Task: estimate the rev-vdW-DF2 on r2SCAN+rVV10 geometries result for the reaction Ge-Se + NH3 → Ge-NH2 + H-Se of one molecule with one Ge-Se bond in glassy GeSe2 (attack on Ge bonded to 4 Se, cleaving one typical 2.4 Å bond to Se that bridges 2 Ge at 101°) (remark: not checked against measurements; a learned potential made the glass).
Answer: E(pre-reaction complex) − E(empty glass) − E(free molecule) 0.31 eV